{"formula": "substrate-free HfO2 film 6 cation layers thick, cut parallel to the (100) plane of the monoclinic P21/c crystal", "case": "after adsorption of 1 NH3 per 27 Å² on each of the two surfaces", "xc": "r²SCAN on r²SCAN+rVV10 geometries", "remark": "not checked against measurements", "surface energy per unit area (mean of both faces, relative to the crystal and free NH3 at 0 K) [J m⁻²]": 1.01, "relative energy (references: bulk monoclinic P21/c and free NH3, 0 K) [meV per cation]": 287.2, "ΔE_ads per NH3 vs. the bare slab (exothermic if negative) [eV]": -1.613}
{"formula": "substrate-free ZrO2 film 5 cation layers thick, cut parallel to the (111) plane of the monoclinic P21/c crystal", "case": "after adsorption of 3 H2O per 49 Å² on each of the two surfaces", "xc": "r²SCAN on r²SCAN+rVV10 geometries", "remark": "the same calculation in r2SCAN+rVV10 missed its lab check", "surface energy per unit area (mean of both faces, relative to the crystal and free H2O at 0 K) [J m⁻²]": 0.03, "ΔE_ads per H2O vs. the bare slab (exothermic if negative) [eV]": -1.345}
{"formula": "free-standing (101) slab of polar orthorhombic (Pca21) Hf0.5Zr0.5O2 with 6 cation layers", "case": "polarization along c, alternating Hf and Zr planes, 1 F⁻ adsorbed on the positive surface and as many O replaced by F on the negative surface per 37 Å² cell", "xc": "HSE06 on r²SCAN+rVV10 geometries", "remark": "not checked against measurements", "surface energy per unit area (mean of both faces, relative to the crystal and free HF and H2O at 0 K) [J m⁻²]": 0.93, "relative energy (references: monoclinic P21/c bulk, free HF and free H2O, 0 K) [meV per cation]": 421.6, "ΔE_bulk of the parent phase relative to the m-phase (P21/c) [meV per cation]": 66.5, "energy change relative to the clean slab per surface charge pair added, with HF uptake and H2O release (negative if favourable) [eV]": -3.559, "vacuum level difference between the polar faces (positive minus negative) [eV]": -0.29, "change in ionization potential relative to the bare film (from the bulk VBM, averaged over both surfaces) [eV]": 0.44}